crystal; case; method; remark; result
a 6-atom W cluster on monolayer h-BN; lowest form found, unreacted with the surface; rev-vdW-DF2; the same calculation in r2SCAN+rVV10 missed its lab check; "binding energy per atom against isolated adatoms (positive if bound) 4.88 eV; energy to detach one atom as an isolated adatom 6.40 eV; energy per atom relative to the bulk metal 3.50 eV; binding energy per atom against free atoms (positive if bound) 5.23 eV; energy to split into adsorbed clusters of 4 and 2 atoms 7.76 eV; energy to split into adsorbed clusters of 3 and 3 atoms 7.65 eV"
Ir_3 on O-terminated TiN(111), O filling every site of the next N layer; minimum-energy configuration found, non-reacted with the surface; DFT-PBEsol; "the same calculation in r2SCAN+rVV10 missed its lab check; rests on an intact structure that is metastable against reacting with the surface; a cluster changed between flat and heaped in this method; the flat form may be barely stable, or a saddle; an idealized termination"; "binding energy per atom against isolated adatoms (positive if bound) 2.15 eV; energy to detach one atom as an isolated adatom 3.47 eV; energy per atom relative to the bulk metal 3.98 eV; binding energy per atom against free atoms (positive if bound) 4.40 eV"
a 3-atom Co cluster on monolayer WSe2; lowest form found, unreacted with the surface; rev-vdW-DF2; "the same calculation in r2SCAN+rVV10 missed its lab check; rests on an intact structure that is metastable against reacting with the surface"; "binding energy per atom against isolated adatoms (positive if bound) 0.53 eV; energy per atom relative to the bulk metal 2.56 eV; binding energy per atom against free atoms (positive if bound) 2.61 eV"
adsorbed tin cluster of 4 atoms on single-layer MoS2; minimum-energy configuration found, non-reacted with the surface; DFT-PBEsol; the same calculation in r2SCAN+rVV10 missed its lab check; "binding energy per atom against isolated adatoms (positive if bound) 1.47 eV; energy to detach one atom as an isolated adatom 2.04 eV; energy to split into adsorbed clusters of 2 and 2 atoms 2.16 eV"
4-atom Ir cluster on the bare m-HfO2(-111) surface; minimum-energy configuration found, non-reacted with the surface; rev-vdW-DF2; "the same calculation in r2SCAN+rVV10 missed its lab check; rests on an intact structure that is metastable against reacting with the surface"; "binding energy per atom against isolated adatoms (positive if bound) 2.05 eV; energy to detach one atom as an isolated adatom 2.68 eV; energy to split into adsorbed clusters of 2 and 2 atoms 3.04 eV"
cluster of 3 W atoms on Si(110) terminated by a single H on each top Si atom; lowest-energy configuration found, surface reaction allowed; r²SCAN+rVV10; "this method missed its lab check; it reacts with the surface, and a lower structure may well be missing"; "binding energy per atom against isolated adatoms (positive if bound) 0.75 eV; energy per atom relative to the bulk metal 2.79 eV; binding energy per atom against free atoms (positive if bound) 5.56 eV"
Sb_5 on low-temperature (α) cristobalite SiO2(101), 4.9 F·nm⁻²; minimum-energy configuration found, non-reacted with the surface; rev-vdW-DF2; the same calculation in r2SCAN+rVV10 missed its lab check; "binding energy per atom against isolated adatoms (positive if bound) 2.20 eV; energy to detach one atom as an isolated adatom 1.62 eV; binding energy per atom against free atoms (positive if bound) 2.36 eV; energy to split into adsorbed clusters of 3 and 2 atoms 2.23 eV"
a 6-atom Ta cluster on Ru(0001); lowest form found, unreacted with the surface; r²SCAN+rVV10; "this method missed its lab check; a larger cell may hold a lower, longer shape"; "binding energy per atom against isolated adatoms (positive if bound) -0.12 eV; energy per atom relative to the bulk metal 0.37 eV; binding energy per atom against free atoms (positive if bound) 7.93 eV; energy to split into adsorbed clusters of 4 and 2 atoms -0.03 eV; energy to split into adsorbed clusters of 3 and 3 atoms -0.19 eV"
2-atom Al cluster on bare distorted cubic TaN(100); minimum-energy configuration found, non-reacted with the surface; RPBE; "the same calculation in r2SCAN+rVV10 missed its lab check; a soft, vacancy-free slab, unlike the real crystal"; "binding energy per atom against isolated adatoms (positive if bound) 0.12 eV; energy to detach one atom as an isolated adatom 0.24 eV; energy per atom relative to the bulk metal 0.41 eV; binding energy per atom against free atoms (positive if bound) 2.74 eV"
5-atom Ag cluster on the Ir(111) surface; minimum-energy configuration found, non-reacted with the surface; DFT-PBEsol; the same calculation in r2SCAN+rVV10 missed its lab check; "binding energy per atom against isolated adatoms (positive if bound) 0.16 eV; energy to detach one atom as an isolated adatom 0.27 eV; energy per atom relative to the bulk metal 0.06 eV; binding energy per atom against free atoms (positive if bound) 3.03 eV; energy to split into adsorbed clusters of 3 and 2 atoms 0.38 eV"
Pt_2 cluster on the clean α-Al2O3(0001) surface; minimum-energy configuration found, non-reacted with the surface; HSE06+D3(BJ)//r²SCAN+rVV10; "the same calculation in r2SCAN+rVV10 missed its lab check; the flat form isn't level"; "binding energy per atom against isolated adatoms (positive if bound) 0.75 eV; energy to detach one atom as an isolated adatom 1.51 eV; binding energy per atom against free atoms (positive if bound) 2.99 eV"
Al_5/Gr; minimum-energy configuration found, non-reacted with the surface; r²SCAN+rVV10; "this method missed its lab check; a larger cell may hold a lower, longer shape"; "binding energy per atom against isolated adatoms (positive if bound) 0.97 eV; energy to detach one atom as an isolated adatom 1.90 eV; energy per atom relative to the bulk metal 1.76 eV; binding energy per atom against free atoms (positive if bound) 1.98 eV; energy to split into adsorbed clusters of 3 and 2 atoms 3.08 eV"
3-atom Cu cluster on β-Si3N4(0001) with 6.0 Si-H and 6.0 NH per nm²; minimum-energy configuration found, non-reacted with the surface; DFT-PBEsol; "the same calculation in r2SCAN+rVV10 missed its lab check; rests on an intact structure that is metastable against reacting with the surface"; "binding energy per atom against isolated adatoms (positive if bound) 1.05 eV; energy to detach one atom as an isolated adatom 0.99 eV; energy per atom relative to the bulk metal 2.08 eV; binding energy per atom against free atoms (positive if bound) 1.99 eV"
5-atom Re cluster on the W(110) surface; minimum-energy configuration found, non-reacted with the surface; r²SCAN+rVV10; this method missed its lab check; "binding energy per atom against isolated adatoms (positive if bound) 0.18 eV; energy to detach one atom as an isolated adatom 0.30 eV; energy per atom relative to the bulk metal 0.83 eV; binding energy per atom against free atoms (positive if bound) 7.13 eV; energy to split into adsorbed clusters of 3 and 2 atoms 0.87 eV"